Calculated properties

Task: estimate the HSE06 result for Nb on Hf's site next to interstitial O in monoclinic HfO2 [P21/c] (charge -2, spin 1/2, about C1 symmetry, nucleus: Nb with 8 O at 2.03 to 2.37 Å, part of the defect and with the most spin).
Answer: spin density integrated over the atom's Voronoi cell 0.786 electrons, N_s↑ − N_s↓ in the atom's PAW sphere 0.006 electrons, local p-channel spin population (PAW-sphere projection) 0.006 electrons and integrated d spin density inside the atomic PAW sphere 0.765 electrons

Task: estimate the HSE06 result for Pt on Si's site next to Te on Si's site in diamond cubic Si [Fd-3m] (charge +1, spin 1/2, about Cs symmetry, nucleus: Pt with 3 Si at 2.32 to 2.33 Å and 1 Te at 2.59 Å, part of the defect and with the most spin).
Answer: spin density integrated over the atom's Voronoi cell 0.231 electrons, N_s↑ − N_s↓ in the atom's PAW sphere -0.001 electrons, local p-channel spin population (PAW-sphere projection) 0.029 electrons and integrated d spin density inside the atomic PAW sphere 0.056 electrons

Q: What does DD-PBE0 on HSE06 geometries give for the Ti_Ga defect in zinc-blende gallium monophosphide (charge -1, spin 1, about Td symmetry, nucleus: P with 4 Ga at 2.35 to 2.36 Å, 5.97 Å from the atom with the most spin, mean of 12 alike)?
A: The spin density integrated over the atom's Voronoi cell is 0.004 electrons.

Q: What does r²SCAN on HSE06 geometries give for the Sn_In–V_P center in zinc-blende indium monophosphide (charge +1, spin 1/2, about Cs symmetry, nucleus: P with 3 In at 2.56 to 2.57 Å and 1 Sn at 2.61 Å, 4.91 Å from the atom with the most spin, mean of 2 alike) (remark: this charge is never the stable one)?
A: The spin density integrated over the atom's Voronoi cell is 0.054 electrons.

Q: What does DD-PBE0 on HSE06 geometries give for Mg on Si's site next to interstitial O in 4H-SiC [P63mc] (4H polytype, charge -1, spin 1/2, on the quasi-cubic site of Si, about Cs symmetry, nucleus: Si with 4 C at 1.85 to 1.89 Å, 4.46 Å from the atom with the most spin, mean of 2 alike)?
A: The spin density integrated over the atom's Voronoi cell is 0.008 electrons.

Q: What does DD-PBE0 on HSE06 geometries give for Hf on Ge's site next to a vacancy of Ge in alpha-quartz GeO2 [P3121] (charge -1, spin 1/2, about C1 symmetry, nucleus: Hf with 6 O at 1.97 to 2.57 Å, part of the defect, 2.57 Å from the atom with the most spin)?
A: The spin density integrated over the atom's Voronoi cell is -0.004 electrons.

Task: estimate the PBEsol on HSE06 geometries result for the Ga_As–N_As center in zinc-blende gallium monoarsenide (charge 0, spin 1, about Cs symmetry, nucleus: Ga with 3 As at 2.46 to 2.47 Å and 1 Ga at 2.48 Å, 2.48 Å from the atom with the most spin) (remark: the ground state is unsure).
Answer: spin density integrated over the atom's Voronoi cell 0.073 electrons

Q: What does HSE06 give for the Ru_Sn defect in rutile tin(IV) oxide (charge +1, spin 3/2, about D2h symmetry, nucleus: Sn with 6 O at 2.04 to 2.12 Å, 3.2 Å from the atom with the most spin, mean of 2 alike)?
A: The spin density integrated over the atom's Voronoi cell is 0.011 electrons, the N_s↑ − N_s↓ in the atom's PAW sphere is 0.009 electrons, the local p-channel spin population (PAW-sphere projection) is 0.007 electrons, the integrated d spin density inside the atomic PAW sphere is 0.003 electrons and the N_f↑ − N_f↓ in the atom's PAW sphere is 0.001 electrons.

Q: What does PBEsol on HSE06 geometries give for the Ir_Ga defect in monoclinic InGaZnO4 (indium gallium zinc oxide) [No. 10] (Ga and Zn ordered in rows, charge 0, spin 1, about Cs symmetry, nucleus: Ir with 5 O at 2.02 to 2.10 Å, part of the defect and with the most spin)?
A: The spin density integrated over the atom's Voronoi cell is 1.295 electrons.

Q: What does r²SCAN on HSE06 geometries give for the Si_N–Ti_Si center in β-trisilicon tetranitride [No. 176] (charge 0, spin 1/2, on the N site with 3 Si at a mean 1.73 Å, about Cs symmetry, nucleus: Si with 4 N at 1.72 to 1.73 Å, 3.53 Å from the atom with the most spin, mean of 2 alike)?
A: The spin density integrated over the atom's Voronoi cell is 0.005 electrons.

Q: What does HSE06 give for the Al_Y–O_i center in cubic yttrium sesquioxide (charge +1, spin 1/2, on the Y site with 6 O at a mean 2.28 Å, about C1 symmetry, nucleus: Y with 7 O at 2.23 to 2.51 Å, 2.25 Å from the atom with the most spin) (remark: this charge is never the stable one)?
A: The spin density integrated over the atom's Voronoi cell is -0.012 electrons, the N_s↑ − N_s↓ in the atom's PAW sphere is -0.001 electrons, the local p-channel spin population (PAW-sphere projection) is -0.006 electrons, the integrated d spin density inside the atomic PAW sphere is -0.014 electrons and the N_f↑ − N_f↓ in the atom's PAW sphere is -0.001 electrons.

Q: What does r²SCAN on HSE06 geometries give for the Sc_Hf–Si_Hf center in ordered Hf0.5Zr0.5O2 [No. 7] (polar orthorhombic phase, Hf and Zr in alternate (001) planes, charge 0, spin 1/2, about C1 symmetry, nucleus: Sc with 7 O at 2.04 to 2.80 Å, part of the defect, 2.8 Å from the atom with the most spin) (remark: a lower, rearranged state exists)?
A: The spin density integrated over the atom's Voronoi cell is -0.002 electrons.

Q: What does PBEsol on HSE06 geometries give for the Be_In defect in cubic diindium trioxide (charge +1, spin 1, on the In site with 6 O at a mean 2.19 Å, about C1 symmetry, nucleus: In with 6 O at 2.14 to 2.32 Å, 2.24 Å from the atom with the most spin) (remark: a lower, rearranged state exists)?
A: The spin density integrated over the atom's Voronoi cell is -0.005 electrons.

Q: What does r²SCAN on HSE06 geometries give for C on Ge's site next to N on Ge's site in diamond-cubic Ge [Fd-3m] (at the measured lattice, charge 0, spin 1/2, about C3v symmetry, nucleus: Ge with 4 Ge at 2.45 Å, 5.78 Å from the atom with the most spin, mean of 3 alike)?
A: The spin density integrated over the atom's Voronoi cell is 0.015 electrons.

Q: What does DD-PBE0 on HSE06 geometries give for the Mn_Hf defect in hafnon (hafnium(IV) silicate) (charge -2, spin 5/2, about D2d symmetry, nucleus: Si with 4 O at 1.60 to 1.64 Å, 3.61 Å from the atom with the most spin, mean of 4 alike)?
A: The spin density integrated over the atom's Voronoi cell is 0.004 electrons.

Q: What does r²SCAN on HSE06 geometries give for Cl on O's site next to Y on Al's site in α-Al2O3 [R-3c] (charge +2, spin 1/2, about C1 symmetry, nucleus: O with 4 Al at 1.87 to 2.01 Å, 2.47 Å from the atom with the most spin)?
A: The spin density integrated over the atom's Voronoi cell is 0.113 electrons.

Q: What does r²SCAN on HSE06 geometries give for vanadium (V, which isn't a vacancy) on La's site in hexagonal La2O3 [P-3m1] (charge 0, spin 1, about C3v symmetry, nucleus: V with 4 O at 1.91 to 1.97 Å, part of the defect and with the most spin)?
A: The spin density integrated over the atom's Voronoi cell is 1.832 electrons.

Q: What does DD-PBE0 on HSE06 geometries give for the Ti_Zr–V_O center in monoclinic zirconium(IV) oxide [No. 14] (charge 0, spin 1, on the O site with 3 Zr at a mean 2.09 Å, about C1 symmetry, nucleus: Zr with 6 O at 2.04 to 2.16 Å, 4.14 Å from the atom with the most spin)?
A: The spin density integrated over the atom's Voronoi cell is 0.152 electrons.

Task: estimate the DD-PBE0 on HSE06 geometries result for Ni on Al's site in wurtzite AlN [P63mc] (charge -2, spin 1/2, about Cs symmetry, nucleus: Ni with 4 N at 2.06 to 2.18 Å, part of the defect and with the most spin).
Answer: spin density integrated over the atom's Voronoi cell 0.974 electrons

Task: estimate the PBEsol on HSE06 geometries result for the La_Zr–Y_Zr center in tetragonal ZrSiO4 (zirconium(IV) silicate) [No. 141] (charge 0, spin 1, about C1 symmetry, nucleus: La with 8 O at 2.30 to 2.48 Å, part of the defect, 4.85 Å from the atom with the most spin) (remark: the defect's images may have set the spin's place).
Answer: spin density integrated over the atom's Voronoi cell 0.023 electrons

Task: estimate the r²SCAN on HSE06 geometries result for As on Si's site next to Zr on Si's site in alpha-quartz SiO2 [P3221] (charge 0, spin 1/2, about C1 symmetry, nucleus: Si with 4 O at 1.61 to 1.63 Å, 3.11 Å from the atom with the most spin) (remark: this charge is never the stable one).
Answer: spin density integrated over the atom's Voronoi cell 0.009 electrons

Task: estimate the PBEsol on HSE06 geometries result for the F_N–Mn_Ga center in wurtzite gallium mononitride [No. 186] (charge -1, spin 5/2, about C1 symmetry, nucleus: Mn with 3 N at 2.04 to 2.09 Å and 1 F at 2.09 Å, part of the defect and with the most spin).
Answer: spin density integrated over the atom's Voronoi cell 4.327 electrons

Q: What does r²SCAN on HSE06 geometries give for the Ga_Si–Ga_Si center in zinc-blende Si0.5Ge0.5 [No. 216] (an ordered alloy, charge -1, spin 1/2, about C2v symmetry, nucleus: Ga with 4 Ge at 2.42 to 2.45 Å, part of the defect, 2.44 Å from the atom with the most spin, mean of 2 alike) (remark: the cell is far too small for this state)?
A: The spin density integrated over the atom's Voronoi cell is 0.042 electrons.

Q: What does PBEsol on HSE06 geometries give for the Ni_Si defect in orthorhombic Si2N2O (disilicon dinitride oxide) [No. 36] (charge +1, spin 5/2, about C1 symmetry, nucleus: Si with 1 O at 1.61 Å and 3 N at 1.71 to 1.74 Å, 3.09 Å from the atom with the most spin, mean of 2 alike)?
A: The spin density integrated over the atom's Voronoi cell is 0.011 electrons.

Task: estimate the r²SCAN on HSE06 geometries result for Cr on Ti's site in anatase TiO2 [I41/amd] (charge -1, spin 3/2, about D2d symmetry, nucleus: Ti with 6 O at 1.90 to 2.01 Å, 3.01 Å from the atom with the most spin, mean of 4 alike).
Answer: spin density integrated over the atom's Voronoi cell 0.013 electrons